Computed values

PBE+D3(BJ) predicts that MoS2Se2W (space group R3m) (P = 1 GPa) has a lowest zone-center optical phonon frequency (negative if imaginary) of 33.97 cm^-1.

PET-OMAD-S (machine-learned potential) gives N7Nb2Ta2V3 (space group C2/m) a lowest zone-center optical phonon frequency (negative if imaginary) of -161.7 cm^-1.

SevenNet-l3i5+D3(BJ) (machine-learned potential) predicts that O2Ti-II (-1% uniaxial deformation along [001]) has a lowest zone-center optical phonon frequency (negative if imaginary) of 131.4 cm^-1.

rev-vdW-DF2 predicts that β-SnSe (space group Cmcm) (-0.8% biaxial strain in the (010) plane) has a lowest zone-center optical phonon frequency (negative if imaginary) of -34.94 cm^-1.

PBE predicts that N2VZr (space group P3m1) (in the unit cell of NbVN2) has a lowest zone-center optical phonon frequency (negative if imaginary) of 104.3 cm^-1.

PET-OMAD-S (machine-learned potential) gives cubic AlLaO3 (space group Pm-3m) (+2% uniaxial deformation along [110]) a lowest zone-center optical phonon frequency (negative if imaginary) of -79.74 cm^-1.

PBE predicts that HfO4Zr (space group I-4m2) (in the unit cell of ZrTiO4) has a lowest zone-center optical phonon frequency (negative if imaginary) of 65.78 cm^-1, a mean high-frequency relative permittivity of 4.265, an orientationally averaged refractive index in the long-wavelength limit of 2.065 and a birefringence (n_e − n_o) of -0.053.

PBEsol gives cubic Ag2O (space group Pn-3m) a lowest zone-center optical phonon frequency (negative if imaginary) of 43.68 cm^-1.

PET-OMat-S (machine-learned potential) gives fluorite-type NiSi2 (under +1.8% shear between [001] and [110]) a lowest zone-center optical phonon frequency (negative if imaginary) of 287.4 cm^-1.

PBEsol predicts that ClRb (space group Pm-3m) (+3.6% uniaxial deformation along [110]) has a lowest zone-center optical phonon frequency (negative if imaginary) of 76.69 cm^-1 and a mean high-frequency relative permittivity of 2.725. As measured, unstrained ClRb (Fm-3m) has an electronic permittivity of 2.18 (298 K).

PBE predicts that InO4Ta (space group P2/c) (in the unit cell of GdTaO4) has a lowest zone-center optical phonon frequency (negative if imaginary) of 86.31 cm^-1.

PET-OMat-S (machine-learned potential) predicts that AgCdN (space group P63/mmc) has a lowest zone-center optical phonon frequency (negative if imaginary) of -116.5 cm^-1.